{"compound": "H-free amorphous silicon oxycarbide with 9 at.% C (Si42C10O64 model)", "system": "reaction Si-C + NH3 → Si-NH2 + H-C of one molecule with one Si-C bond, mean over 3 typical bonds", "method": "r2SCAN+rVV10", "remark": "this method missed its lab check on reaction energies; the glass is a bond-switching model", "energy of the product minus that of the free molecule plus the empty glass [eV]": 0.94}
{"compound": "tantalum-doped TiO2 (anatase) with titanium vacancies (Ti sites per 12 f.u.: 4 substituted, 1 empty)", "system": "lowest arrangement found, stress-free, space group P1, the ideal anatase cell's axes a ≤ b", "method": "PBEsol on r2SCAN+rVV10 geometries", "remark": "not checked against measurements", "mean Ti Born charge Z* parallel to a [e]": 6.43, "average Born effective charge of Ti along the b axis [e]": 5.85, "Born effective charge along c averaged over all Ti ions [e]": 5.55, "mean Ta Born charge Z* parallel to a [e]": 6.89, "average Born effective charge of Ta along the b axis [e]": 7.97, "Born effective charge along c averaged over all Ta ions [e]": 6.25}
{"compound": "the gas-phase ion-pair formation e⁻ + Al(OH) → Al⁺ + OH⁻ + e⁻", "method": "CCSD(T)//ωB97X-D3(BJ)", "remark": "not checked against measurements", "thermodynamic threshold energy at 0 K [eV]": 9.81}
{"compound": "corundum (Al2O3)", "system": "vacancy–Cl defect pair (V_Al–Cl_O), charge -1, spin 1/2, about C1 symmetry, nucleus: Al with 6 O at 1.85 to 1.97 Å, 3.01 Å from the atom with the most spin", "method": "r2SCAN on HSE06 geometries", "²⁷Al quadrupolar coupling constant [MHz]": 1.52, "local spin population from Voronoi analysis [electrons]": -0.001}
{"compound": "low-density amorphous InGaZnO4 (4.75 g/cm³)", "system": "O atom (bonded to 2 Ga and 1 Zn; 3.01 Å from the defect) at interstitial H (charge -1; as H on metal; nearest metals Ga at 1.6 Å, Zn at 2.1 Å, Ga at 3.2 Å, Zn at 3.4 Å and In at 3.7 Å)", "method": "r2SCAN", "remark": "such values missed their lab check; a learned potential made the glass; usually not the lowest form at this charge; the sign means little, as η is near 1", "NQCC C_Q for ¹⁷O [MHz]": 3.69, "asymmetry parameter of the nuclear quadrupole interaction": 0.91}
{"compound": "amorphous Si3N4 slab bearing 4.3 NH2 and 4.3 NH per square nanometer of surface", "system": "etch step (*N)2(*NH)SiF + HF(g) → (*N)2SiF2 + *NH2 (HF breaking the Si-N back bond (to *NH)), at the Si that starts bonded to F at 1.61, N at 1.70, N at 1.78 and N at 1.82 Å, whose 1.70 Å bond breaks, 1.16 nm² cell", "method": "r2SCAN+rVV10", "remark": "one patch of a glass that a learned potential made; one site of one small amorphous model; the surface is metastable, as it has a lower form", "ZPE(adsorbed reactant state) − ZPE(separated reactants) [eV]": 0.09}
{"compound": "the reaction CH3NCH* → CH3N* + CH* on Si-terminated CoSi2(111)", "method": "harmonic transition-state theory on RPBE//rev-vdW-DF2", "log10 of the rate constant of the forward reaction in s⁻¹ at 200 °C": -3.6, "log10 of the rate constant of the forward reaction in s⁻¹ at 300 °C": -0.8, "log10 of the rate constant of the forward reaction in s⁻¹ at 400 °C": 1.2, "log10 of the reverse reaction rate per site in s⁻¹ at unit coverages and 300 °C": 9.7}
{"compound": "surface reaction CHCHC_ads → CHC_ads + CH_ads over Ru(10-15)", "method": "r2SCAN+rVV10//rev-vdW-DF2", "remark": "not checked against measurements", "reaction energy with each species adsorbed separately [eV]": -0.46}
{"compound": "CuAl2", "space_group": "I4/mcm, tetragonal", "system": "substrate-free layer, 0.71 nm thick, parallel to the (110) plane, 7 atomic layers, both faces Al-terminated and cut 0.77 Å above the next Cu layer, 300 K, current along [001]", "method": "r2SCAN", "remark": "not checked against measurements", "Sharvin conductance per unit width with EF shifted by -0.2 eV [G₀/nm]": 8.17, "Sharvin conductance per unit width with EF shifted by -0.1 eV [G₀/nm]": 8.26, "Sharvin conductance per unit width with EF shifted by +0.1 eV [G₀/nm]": 8.44, "Sharvin conductance per unit width with EF shifted by +0.2 eV [G₀/nm]": 8.59}
{"compound": "monoclinic ZrO2", "space_group": "P21/c", "system": "Cl on O's site next to interstitial H, charge +2, at a 3-fold site of O, C1 symmetry", "method": "PBEsol at r2SCAN's lattice", "H–O bond length at the defect [Å]": 0.993, "H···O distance from the defect H atom to the nearest acceptor it points toward [Å]": 1.903}
{"compound": "O vacancy near the monoclinic-ZrO2(001)/amorphous-SiO2 interface", "system": "4.9 Å into the amorphous SiO2 from interface 1, at a site bonded to 2 Si", "method": "HSE06", "remark": "one site in one model; this method missed its lab check", "defect effective U parameter centered on charge state +1 [eV]": -0.76}
{"compound": "gas-phase dissociation HfCp(NH2)2 → HfCp(NH2) + NH2", "method": "r2SCAN-D4//ωB97X-D3(BJ)", "remark": "not checked against measurements", "bond dissociation energy at 0 K [eV]": 4.44}